With harmonic transition-state theory on RPBE//rev-vdW-DF2, we obtain for the reaction Ir(EtCp)(cod)* + O* → Ir(EtCp)* + cyclo[CH(O)CH2CH2CHCHCH2CH2CH]* on Ir(211) precovered with 7.7 O per nm² (1.82 nm² cell, cod: 1,5-cyclooctadiene) (remark: the path may rise further; only an estimate, as no saddle converged; may be too fast, as any rise to the separated fragments isn't counted; further bonds break past the saddle) a lg(kf/s⁻¹) at 200 °C, site-normalised, unit coverages of -13.6, a lg(kf/s⁻¹) at 300 °C, site-normalised, unit coverages of -8.6 and a lg(kf/s⁻¹) at 400 °C, site-normalised, unit coverages of -5.1.

Calculations on the reaction MoCp(CO)2(NO)* → Mo(cyclo[CCHCHCHCH])(CO)2(NO)* + H* on Mo(110) precovered with 6.8 O per nm² (surface cell area 1.75 nm²) with r2SCAN+rVV10//rev-vdW-DF2 (remark: the same calculation in rev-vdW-DF2 missed its lab check on clean surfaces' barriers; the barrier may be too high, as the path starts above the reactants' lowest state) yield an apparent activation energy relative to the gas-phase reactant of -4.12 eV and a transition-state destabilization relative to the clean surface, both energies referenced to the gas (positive = less stable) of 0.59 eV.

With r2SCAN-D4/SMD//B3LYP-D4, we obtain for H3PO4-induced In–O bond scission in In(OH)2(H2O)-OSi(OH)3 (a cluster representing indium silicate) in water (plus 3 explicit H2O, etchant conc. 1 M, route beginning with attachment of the incoming group to the metal) (remark: this method missed its lab check; the metal has fewer neighbors than in many solids, so may react far more easily than its film; the metal may hold too few waters; ωB97M-V's barriers on metals are below measured ones; forms with a further bridge, which can be much lower, were left out) a Δ‡G at 25 °C (greatest increase from the reactants or any preceding local minimum) of 47.6 kJ mol⁻¹ and a log₁₀(k_TST/s⁻¹) per bond (25 °C, [etchant] = 1 M) of 4.5.

Calculations on the HCN/IrAl(110) adsorption system (Al/Ir-terminated, 15.6 Al/nm² preadsorbed) (surface cell area 1.02 nm²) with rev-vdW-DF2 yield a change in surface work function after adsorption of -0.39 eV and a wavenumber of the stiffest harmonic adsorbate mode of 3026 1/cm.

With rev-vdW-DF2, we obtain for SiH2Cl2 adsorbed on bare Re(0001) (coverage 0.95 per nm², intact) (remark: partly dissociated, with a bond stretched by over 18%; at best metastable, as a reacted form is lower in r2SCAN+rVV10) a shortest Si-Re bond length between adsorbate and surface of 2.44 Å.

Calculations on the Ca(Ga)–Zn(Ga) center in β-gallium oxide (space group C2/m) (charge -1, spin 1/2, on the Ga site with 4 O at a mean 1.84 Å and the Ga site with 6 O at a mean 2.00 Å, about C1 symmetry, nucleus: Ga with 4 O at 1.81 to 1.86 Å, 1.86 Å from the atom with the most spin) with hybrid DFT (HSE06) (remark: the isotropic part lacks core polarization) yield a ⁶⁹Ga isotropic hyperfine coupling of -78.0 MHz and a dipolar hyperfine coupling T(⁶⁹Ga) (A∥ = A_iso + 2T) of -1.07 MHz.

Calculations on the gas-phase oxidative addition CuI + N2H4 → Cu(NH2)2I with transition-state theory with Eckart tunneling on ωB97M-V//ωB97X-D3(BJ) (remark: this method missed its lab check on rates; spin-contaminated; part of the path wasn't followed, so the barrier may be higher; may be far slower at low pressure; the pair may be trapped as a complex) yield a log10 P_rxn (per collision, T = 100 °C, high-pressure limit) of -9.3, a log10 P_rxn (per collision, T = 200 °C, high-pressure limit) of -8.3, a log10 P_rxn (per collision, T = 300 °C, high-pressure limit) of -7.5 and a log10 P_rxn (per collision, T = 400 °C, high-pressure limit) of -7.0.

With DD-RSH-CAM, we obtain for As(Al) in ordered Ga0.5Al0.5Sb (space group P-4m2) (ordered phase of the alloy) (remark: spin-orbit coupling matters here, and is left out) a (+1/0) level relative to the valence band maximum of 0.60 eV and a (+1/0) level's depth below the conduction band minimum of 0.56 eV.